Calculated properties

compound	symmetry	functional	result
orthorhombic Mn-Ga-Al compound Mn2GaAl	No. 47	r2SCAN	per-axis rms displacement of Mn atoms from equilibrium at 298 K 0.074 angstrom; per-axis rms displacement of Ga atoms from equilibrium at 298 K 0.074 angstrom; per-axis rms displacement of Al atoms from equilibrium at 298 K 0.074 angstrom
monoclinic CdZnTeSe	No. 9	r²SCAN+rVV10	per-axis rms displacement of Cd atoms from equilibrium at 298 K 0.139 angstrom; per-axis rms displacement of Zn atoms from equilibrium at 298 K 0.129 angstrom; per-axis rms displacement of Te atoms from equilibrium at 298 K 0.115 angstrom; per-axis rms displacement of Se atoms from equilibrium at 298 K 0.114 angstrom
wurtzite BeTe	-	r2SCAN	per-axis rms displacement of Be atoms from equilibrium at 298 K 0.099 angstrom; per-axis rms displacement of Te atoms from equilibrium at 298 K 0.082 angstrom
rhombohedral Fe(H2PO2)3	No. 148	r²SCAN+rVV10	per-axis rms displacement of Fe atoms from equilibrium at 298 K 0.103 angstrom; per-axis rms displacement of H atoms from equilibrium at 298 K 0.179 angstrom; per-axis rms displacement of P atoms from equilibrium at 298 K 0.104 angstrom; per-axis rms displacement of O atoms from equilibrium at 298 K 0.127 angstrom
monoclinic Ag2CO3	No. 11	r2SCAN	per-axis rms displacement of Ag atoms from equilibrium at 298 K 0.149 angstrom; per-axis rms displacement of C atoms from equilibrium at 298 K 0.112 angstrom; per-axis rms displacement of O atoms from equilibrium at 298 K 0.134 angstrom
monoclinic KGdW2O8 (potassium gadolinium tungsten oxide)	No. 15	r2SCAN	per-axis rms displacement of K atoms from equilibrium at 298 K 0.128 angstrom; per-axis rms displacement of Gd atoms from equilibrium at 298 K 0.069 angstrom; per-axis rms displacement of W atoms from equilibrium at 298 K 0.065 angstrom; per-axis rms displacement of O atoms from equilibrium at 298 K 0.091 angstrom
tetragonal K2NiF4 (potassium nickel fluoride)	No. 139	r²SCAN+U	per-axis rms displacement of K atoms from equilibrium at 298 K 0.119 angstrom; per-axis rms displacement of Ni atoms from equilibrium at 298 K 0.080 angstrom; per-axis rms displacement of F atoms from equilibrium at 298 K 0.120 angstrom
monoclinic Cu2Al6O5(BO3)4	No. 8	r2SCAN	per-axis rms displacement of Cu atoms from equilibrium at 298 K 0.110 angstrom; per-axis rms displacement of Al atoms from equilibrium at 298 K 0.063 angstrom; per-axis rms displacement of B atoms from equilibrium at 298 K 0.069 angstrom; per-axis rms displacement of O atoms from equilibrium at 298 K 0.076 angstrom
orthorhombic Ba2PtH6 (barium platinum hydride)	No. 64	r2SCAN	per-axis rms displacement of Ba atoms from equilibrium at 298 K 0.105 angstrom; per-axis rms displacement of Pt atoms from equilibrium at 298 K 0.115 angstrom; per-axis rms displacement of H atoms from equilibrium at 298 K 0.179 angstrom
MgZnSi2P4	I-4	r2SCAN	per-axis rms displacement of Mg atoms from equilibrium at 298 K 0.101 angstrom; per-axis rms displacement of Zn atoms from equilibrium at 298 K 0.099 angstrom; per-axis rms displacement of Si atoms from equilibrium at 298 K 0.079 angstrom; per-axis rms displacement of P atoms from equilibrium at 298 K 0.083 angstrom
Ca5MgSe6	C2/m	r²SCAN+rVV10	per-axis rms displacement of Ca atoms from equilibrium at 298 K 0.095 angstrom; per-axis rms displacement of Mg atoms from equilibrium at 298 K 0.120 angstrom; per-axis rms displacement of Se atoms from equilibrium at 298 K 0.091 angstrom
trigonal MgRuIrO6 (magnesium ruthenium iridium oxide)	No. 163	r2SCAN	per-axis rms displacement of Mg atoms from equilibrium at 298 K 0.067 angstrom; per-axis rms displacement of Ru atoms from equilibrium at 298 K 0.049 angstrom; per-axis rms displacement of Ir atoms from equilibrium at 298 K 0.047 angstrom; per-axis rms displacement of O atoms from equilibrium at 298 K 0.068 angstrom